Pr24Mg7Mo in P4/mmm by r²SCAN -> density 5.87 g/cm³, energy above competing phases 96 meV/atom, states at Fermi level 1.10 per eV per atom
CaB2C6 in Amm2 by r²SCAN+rVV10 -> formation energy -0.2 eV per atom
Bi2WO6 in Aea2 by r²SCAN+rVV10 -> density 9.44 g/cm³, energy above competing phases -49 meV/atom, cohesive energy 5.27 eV/atom; vs experiment: Bi2WO6 (Pca21): density 9.5 g/cm³
LiCa3Co16O32 in P1 by r²SCAN+U -> formation energy -1.3 eV per atom